r2SCAN run on MgTi3N [Pm-3m] finished: formation energy from the elements = -0.78 eV per atom
r²SCAN+rVV10 run on C6H8N10O10 [P-1, No. 2] finished: formation energy from the elements = -0.23 eV per atom
r2SCAN run on FeIr3 [Pmmn, No. 59] finished: formation energy from the elements = -0.07 eV per atom
r2SCAN run on Mn24Ru5 [C2, No. 5] finished: formation energy from the elements = -0.02 eV per atom
r2SCAN run on In3O4F [Cc, No. 9] finished: formation energy from the elements = -1.94 eV per atom
r²SCAN+rVV10 run on TlAg2SrCl8 [P2/m, No. 10] finished: formation energy from the elements = -1.25 eV per atom
r²SCAN+U run on CaCu3MnRu3O12 [R-3] finished: formation energy from the elements = -1.47 eV per atom
r2SCAN run on Sr2InNbO6 [C2/m] finished: formation energy from the elements = -2.90 eV per atom
r²SCAN+U run on Cs2KU2Si4O14 [P2/m, No. 10] finished: formation energy from the elements = -3.13 eV per atom
r2SCAN run on PdPt2Cu2 [Cmmm, No. 65] finished: formation energy from the elements = -0.06 eV per atom
r2SCAN run on YPdGa4 [Cmcm, No. 63] finished: formation energy from the elements = -0.61 eV per atom
r2SCAN run on Rh2ZnIn5 [P4_2/m, No. 84] finished: formation energy from the elements = -0.39 eV per atom
r2SCAN run on Co4AuAl5 [P4/mmm, No. 123] finished: formation energy from the elements = -0.47 eV per atom
r2SCAN run on NiPd4Pt4 [I4/mmm, No. 139] finished: formation energy from the elements = -0.04 eV per atom
r²SCAN+rVV10 run on C26H36B10O8 [P-1, No. 2] finished: formation energy from the elements = -0.28 eV per atom
r2SCAN run on BaHAsO4·H2O [Pbca, No. 61] finished: formation energy from the elements = -1.74 eV per atom; vs experiment: BaHAsO4(H2O) (phase not stated): formation enthalpy = -411.5 kcal/mol, or -1.784 eV/atom (298 K)